We ran r2SCAN+U+rVV10 on monoclinic CoCl$_2$·4H$_2$O (P2$_1$/c) and found that its separation of the two highest valence bands in the VBM spin channel is 0.00 eV.

When rhombohedral Pa$_2$O$_4$Se (R$\bar{3}$m) is calculated with HSE06, the calculated E$_{gap}$ is 1.73 eV.